Calculated properties

PBE+D3(BJ) run on GaScO3 (P3m1) finished: density = 4.556 g/cm3, average nearest-neighbour interatomic distance = 1.926 angstrom, a-axis length = 3.199 angstrom, unit cell dimension c = 6.692 angstrom, Ga-site bond length averaged over the 4 nearest neighbours = 1.890 angstrom
HSE06 hybrid DFT run on Si4Sb3Br3 (#11), lattice fixed to that of Ge4Sb3Br3 finished: theoretical band gap E_g = 0.00 eV
DFT (PBEsol) run on Na2TiO3 (Immm) finished: B_0 = 113 GPa
GFN1-xTB (tight binding) run on Ti4C3N (#221) finished: B_0 = 266 GPa
LDA+U run on V2O5 (divanadium pentoxide) (#139) finished: near-Fermi-level density of states (DOS, window half-width ≈ 0.2 eV) = 0.290 states/eV per atom
SevenNet-0 (machine-learned potential) run on Al3Ga2P3As2 (#8) finished: atomic volume = 21.8 A^3/atom
PW91 run on MgAg (Cmcm) finished: theoretical band gap E_g = 0.00 eV [expt.: MgAg (Pm-3m): band gap 0 eV (metallic, no gap)]
PBE+D3(BJ) run on Sb2SSeTe (#160), (0001) biaxial strain, ε = +0.75% (remark: without LO-TO splitting) finished: highest-frequency Γ mode without LO–TO splitting = 225 cm-1
DFT-LDA run on Ga3AlP4 (Amm2), at 6 GPa finished: directionally averaged hole effective mass (harmonic mean) = 0.251 mₑ
mBJ run on SnSi2O6 (#21), lattice fixed to that of GeSi2O6 finished: CBM effective mass = 0.88 mₑ
vdW-DF-C09 run on Li6NbAsO8 (P2), +1% uniaxial strain along [010] finished: theoretical minimum direct band gap = 3.018 eV
DFT (PBEsol) run on AgNaCl2 (#156) finished: CBM effective mass = 0.37 mₑ